Simulation summary

1. InPd5P [#123]: GGA-PBEsol DOS near E_F (about ±0.4 eV) 0.209 states/eV per atom
2. Ga4Al2N5P [P3m1]: rev-vdW-DF2 DOS near E_F (about ±0.4 eV) 0.055 states/eV per atom
3. NiPtIr2Si4 [#6]: GGA-PBE DOS near E_F (about ±0.4 eV) 0.247 states/eV per atom
4. MoNbS2Se2 [#187], neutral Se vacancy defect (VSe), cell size N_atoms = 24: LDA (remark: doubtful) DOS near E_F (about ±0.4 eV) 0.471 states/eV per atom